Computed values

According to r²SCAN, monoclinic HgCdO₂ [C2/m, No. 12] has a mean Bader basin volume (Hg) of 23.4 Å³, a mean Bader basin volume (Cd) of 14.4 Å³ and a mean Bader basin volume (O) of 13.5 Å³.